First-principles data

## elementary step AlH(CH₃)₂* → AlH(CH₃)* + CH₃* over the Al/Sc termination of Al₃Sc(111) after deposition of 16.4 Al atoms per nm², slab area 1.16 × 10⁻¹⁴ cm² per cell
harmonic transition-state theory on RPBE//rev-vdW-DF2 results
remark: the surface itself rearranges; the layer rearranges into a lower form than its reference; an adsorbed state may be short-lived; counts from the reactant's rearranged layer
200 °C forward rate constant, log10(k/s⁻¹): 5.7
300 °C forward rate constant, log10(k/s⁻¹): 6.8
400 °C forward rate constant, log10(k/s⁻¹): 7.5

## Cl occupying the oxygen site in a-Ga₂O₃, O site, d(Ga–O) = 1.79, 1.86, 1.98 Å in the defect-free cell, E_F = E_CBM, chemical potentials from ½Cl₂ and ½O₂
HSE06 (relaxed in HSE06) results
remark: a learned potential made the glass; not checked against measurements; one site in one model
defect formation energy E^f[X^q] for q = +1: 3.72 eV